Compound & Symmetry & Theory & Atomic volume [Å3/atom] \\
\hline
Sr2YMn3O8 & P4/mmm, no. 123 & r2SCAN+U & 12 \\
KLi$_2$TiCl$_6$ & P-1, #2 & r2SCAN+U+rVV10 & 25 \\
KFeAuI$_5$ & C2/c, #15 & r2SCAN+U+rVV10 & 40 \\
FeRuIrAl & F-43m, #216 & r2SCAN & 13 \\